{"compound": "Cs2CuMnF6", "space_group": "I4/mmm", "method": "r2SCAN+rVV10", "splitting of the conduction edge between the spins [eV]": 3.08}
{"compound": "V3F8", "space_group": "C2/m, #12", "method": "r2SCAN+U", "splitting of the conduction edge between the spins [eV]": 1.92}
{"compound": "tetragonal CrKF3", "method": "r2SCAN+rVV10", "splitting of the conduction edge between the spins [eV]": 0.00}
{"compound": "Na2CrF4", "space_group": "P21/c", "method": "DFT (r2SCAN)", "splitting of the conduction edge between the spins [eV]": 0.03}